First-principles data

When LaAlB2O6 (R-3) is calculated with HSE06 hybrid DFT, the theoretical widest gap near the Fermi level is 7.176 eV and the theoretical gap between filled and empty levels is 7.176 eV. When a substitutional fluorine impurity at the oxygen site (site 2 of 2) in lanthanum yttrium copper oxide (LaYCu2O4) (P-3m1) (on 1 of 16 sublattice sites) is calculated with r2SCAN meta-GGA, the theoretical widest gap near the Fermi level is 2.148 eV and the theoretical gap between filled and empty levels is 0.000 eV. When delafossite CuInO2 (R-3m) is calculated with GW (G₀W₀@r2SCAN), the theoretical widest gap near the Fermi level is 1.728 eV and the theoretical gap between filled and empty levels is 1.728 eV. We ran HSE06 hybrid DFT on LiC2O2 (C2/m) and found that its theoretical widest gap near the Fermi level is 3.741 eV and its theoretical gap between filled and empty levels is 3.741 eV.